| crystal | case | method | remark | result |
|---|---|---|---|---|
| Zn_Si substitutional defect near the amorphous SiO<sub>2</sub>–amorphous InGaZnO<sub>4</sub> interface, model 2 | 1.6 Å from interface 2 in a-SiO<sub>2</sub>, coordinated by 4 O | DFT-r2SCAN | one site in one model; includes a wider rearrangement of the stack; not converged with the cell's size; the same calculation in HSE06 missed its lab check | effective electron correlation energy, U_eff, of the defect in charge state -1 -0.63 eV |
| a Ge vacancy near the interface of SiO2 on Ge(001) | 3.4 Å into the Ge from interface 1, at a site bonded to 4 Ge | TASK | one site in one model; a nearby site is lower; a lower state of another sort isn't counted; not converged with the cell's size; the same calculation in HSE06 missed its lab check | effective electron correlation energy, U_eff, of the defect in charge state 0 0.01 eV; effective electron correlation energy, U_eff, of the defect in charge state -1 0.38 eV |
| interstitial H near the interface of HfO2 on Ga-terminated GaAs(001) | 0.1 Å into the amorphous HfO2 from interface 2, the lower cation-terminated (001) face of GaAs against HfO2, bonded to 1 O at charge +1, bonded to 1 Ga + 1 Hf at charge -1 | TASK | one site in one model; the H stays a proton, with its electrons on the stack's own atoms; the same calculation in HSE06 missed its lab check | effective electron correlation energy, U_eff, of the defect in charge state 0 -1.11 eV |
| N substituting for O near the a-Al<sub>2</sub>O<sub>3</sub>/a-InGaZn<sub>4</sub>O<sub>7</sub> interface | 2.3 Å from interface 1 in a-Al<sub>2</sub>O<sub>3</sub>, coordinated by 4 Al | TASK | one site in one model; includes a wider rearrangement of the stack; not converged with the cell's size; its depth differs with its charge; the same calculation in HSE06 missed its lab check | effective electron correlation energy, U_eff, of the defect in charge state +3 0.12 eV; effective electron correlation energy, U_eff, of the defect in charge state +2 -0.41 eV; effective electron correlation energy, U_eff, of the defect in charge state +1 0.08 eV |
| interstitial O in amorphous InGaZnO4 (cooled at 3 K/ps) | at a site where it rests at charge 0 as a peroxide ion, with O bonded to Zn at 2.08 Å, Ga at 2.20 Å, Zn at 2.21 Å, and O bonded to Ga at 1.93 Å, In at 2.20 Å | HISS | a learned potential made the glass; not checked against measurements, and a related check on crystals missed; a single hole may be bound too weakly; one site in one model; includes a lasting rearrangement of the glass | U_eff -0.70 eV |
| near-interface V_O in a HfO<sub>2</sub>/SiO<sub>2</sub>/Si(110) heterostructure | 0.1 Å into the amorphous HfO2 from interface 2, the first interface of SiO2 with HfO2, at a site bonded to 2 Hf + 1 Si | DFT-HSE06 | one site in one model; a nearby site is lower; a lower state of another sort isn't counted; a lower structure may be missing; this method missed its lab check | effective electron correlation energy, U_eff, of the defect in charge state +1 0.36 eV |
| near-interface hydrogen interstitial in HfO<sub>2</sub>/SiO<sub>2</sub>/strained Si<sub>0.75</sub>Ge<sub>0.25</sub>(001) (lattice-matched in plane to Si) | 3.7 Å into the Si0.75Ge0.25 from interface 1, the upper (001) face of Si0.75Ge0.25 against SiO2, bonded to 2 Si at charge +1, bonded to 1 Si at charge -1 | HISS | one site in one model; the same calculation in HSE06 missed its lab check | effective electron correlation energy, U_eff, of the defect in charge state 0 0.09 eV |
| vacant Ge site near the boundary between HfO<sub>2</sub> and a Ge(001) substrate | Ge side of interface 1 (upper Ge(001) face adjoining HfO<sub>2</sub>), depth 7.5 Å, site with 4 Ge neighbors | DFT-r2SCAN | one site in one model; not converged with the cell's size; an unsure charge correction; the same calculation in HSE06 missed its lab check | effective electron correlation energy, U_eff, of the defect in charge state -3 0.28 eV |
| O_i near the interfaces of Hf<sub>0.5</sub>Zr<sub>0.5</sub>O<sub>2</sub> with a SiO<sub>2</sub> interlayer on Si(001) | depth 0.9 Å in a-SiO<sub>2</sub> from interface 1, top Si(001) face/SiO<sub>2</sub>, binds to 2 Si in charge state +1 and to 2 Si in charge state -2 | DFT-HSE06 | one site in one model; its rebonding leaves an atom further out short of a bond; the defect moves or rebonds away from this site; not converged with the cell's size; its depth differs with its charge; this method missed its lab check | effective electron correlation energy, U_eff, of the defect in charge state -1 -2.03 eV |
| oxygen vacancy near the HfO<sub>2</sub>/GaN(0001) interface | a-HfO<sub>2</sub>/GaN(000-1) N-face, interface 2, 1.9 Å into the a-HfO<sub>2</sub>, site bonded to 2 Hf | HISS | one site in one model; a nearby site is lower; a lower state of another sort isn't counted; includes a wider rearrangement of the stack; not converged with the cell's size; a lower structure may be missing; the same calculation in HSE06 missed its lab check | effective electron correlation energy, U_eff, of the defect in charge state +1 -0.57 eV |
| interface-adjacent H interstitial in the Al<sub>2</sub>SiO<sub>5</sub>/GaN(0001) heterostructure | N-face (000-1) GaN/amorphous Al<sub>2</sub>SiO<sub>5</sub> interface 2, 2.3 Å on the a-Al<sub>2</sub>SiO<sub>5</sub> side, bonded to 2 O in charge state +1, to 1 Al in charge state -1 | HISS | one site in one model; the H stays a proton, with its electrons on the stack's own atoms; the same calculation in HSE06 missed its lab check | effective electron correlation energy, U_eff, of the defect in charge state 0 -3.39 eV |
| Ge vacancy near the SiO<sub>2</sub>/Si<sub>0.75</sub>Ge<sub>0.25</sub>(110) interface (Si<sub>0.75</sub>Ge<sub>0.25</sub> strained to Si) | 2.9 Å from interface 1 on the Si<sub>0.75</sub>Ge<sub>0.25</sub> side, at a site with 1 Ge and 3 Si nearest neighbours | DFT-HSE06 | one site in one model; a nearby site is lower; a lower state of another sort isn't counted; not converged with the cell's size; this method missed its lab check | effective electron correlation energy, U_eff, of the defect in charge state 0 0.73 eV |